Computed values

amorphous-phase Si4O5N2, reaction Si-N + HCl → Si-Cl + H-N of one molecule with one Si-N bond, molecule alongside, prior to cleavage of one 1.62 Å bond chosen for its low-lying saddle point, between the attacked Si (bonded to 4 N) and the leaving N (bonded to 2 Si, angle at N 142°) by r2SCAN+rVV10 (remark: a learned potential made the glass) -> distance from the attacked Si to the leaving N 1.62 Å, distance from the attacked Si to the molecule's Cl 4.16 Å, distance from the molecule's Cl to the transferred H 1.30 Å, distance from the leaving N to the transferred H 4.82 Å